First-principles data

| formula | system | functional | remark | smallest of the three pseudocubic lattice parameters [angstrom] | b_pc (a_pc ≤ b_pc ≤ c_pc) [angstrom] | longest pseudocubic lattice parameter [angstrom] |
|---|---|---|---|---|---|---|
| germanium-doped ZrO2, antipolar orthorhombic phase (Pbca), dopant concentration 6.25% of cation sites | clamped to the polar phase's (001) plane at -2% biaxial strain, in its own lowest orientation, one quasi-random Zr30Ge2O64 cell | r²SCAN+rVV10 | not checked against measurements | 4.941 | 5.113 | 5.190 |
| antipolar o-Hf0.5Zr0.5O2 (Pbca) with 6.25% Y cation substitution compensated by 1.56% vacancies on the O sublattice | clamped to the polar phase's (001) plane at -3% biaxial strain, in its own lowest orientation, one quasi-random Hf15Zr15Y2O63 cell | DFT (PBEsol) | not checked against measurements | 4.898 | 5.096 | 5.295 |
| HfO2 (Pbcn, SG 60) with magnesium at 3.12% of cation sites, charge neutrality being kept by oxygen vacancies at 1.56% of oxygen sites | clamped to the polar phase's (001) plane at -1% biaxial strain, in its own lowest orientation, one quasi-random Hf31MgO63 cell | DFT (PBEsol) | not checked against measurements | 4.965 | 5.168 | 5.656 |
| P21/c ZrO2 with 3.12% of the cations replaced by Mg, charge-balanced by O vacancies at 1.56% site concentration | clamped to the polar phase's (111) plane at -1% biaxial strain, in its own lowest orientation, one quasi-random Zr31MgO63 cell | r2SCAN meta-GGA | not checked against measurements; the monoclinic phase is strongly distorted | 5.096 | 5.184 | 5.381 |
| monoclinic HfO2 (P21/c) alloyed with Ce at 12.5% of the metal sites | clamped to the polar phase's (111) plane at +2% biaxial strain, in its own lowest orientation, one quasi-random Hf28Ce4O64 cell | DFT-LDA | not checked against measurements | 4.956 | 5.085 | 5.304 |
| Pca2₁ ZrO2 with 6.25% Ti on the cation sites | clamped to the polar phase's (111) plane at 0% biaxial strain, in its own lowest orientation, one quasi-random Zr30Ti2O64 cell | DFT-LDA | not checked against measurements | 4.992 | 5.011 | 5.203 |
| baddeleyite-type (P21/c) Hf0.5Zr0.5O2 with Sc substituting 6.25% of the cations, dopant-compensating vacancies on 1.56% of the O sites and additional uncompensated vacancies on 3.12% of the O sites | stress-free, one quasi-random Hf15Zr15Sc2O61 cell | r2SCAN meta-GGA | not checked against measurements | 5.137 | 5.193 | 5.297 |
| (La, Ti)-codoped Hf0.5Zr0.5O2 in the antipolar Pbca structure (6.25% and 3.12% cation substitution, respectively, with compensating vacancies at 1.56% of O sites) | stress-free, one quasi-random Zr15Hf14La2TiO63 cell | r²SCAN+rVV10 | not checked against measurements | 5.036 | 5.106 | 5.257 |
| antipolar orthorhombic (Pbca) ZrO2 with Lu on 6.25% of the cation sites and compensating vacancies on 1.56% of the O sites | stress-free, one quasi-random Zr30Lu2O63 cell | DFT-LDA | not checked against measurements | 4.997 | 5.054 | 5.215 |
| P42/nmc HfO2 containing 12.5 cation% Gd, 6.25 cation% Ge and compensating vacancies on 3.12% of O sites | stress-free, one quasi-random Hf26Gd4Ge2O62 cell | DFT (PBEsol) | not checked against measurements; the tetragonal cell is distorted, and is tetragonal only on average | 5.082 | 5.122 | 5.125 |
| tetragonal (P42/nmc) HfO2 with Sr on 3.12% of the cation sites and compensating vacancies on 1.56% of the O sites | clamped to the polar phase's (001) plane at -3% biaxial strain, in its own lowest orientation, one quasi-random Hf31SrO63 cell | r²SCAN+rVV10 | not checked against measurements; the tetragonal cell is distorted, and is tetragonal only on average | 4.872 | 5.086 | 5.247 |
| P21/c-phase HfO2 with 50% Zr on cation sites, the dopants filling adjacent cation planes in turn, with the plane normal along the polar phase's b axis | stress-free, Hf16Zr16O64 cell | DFT (PBEsol) | - | 5.112 | 5.193 | 5.283 |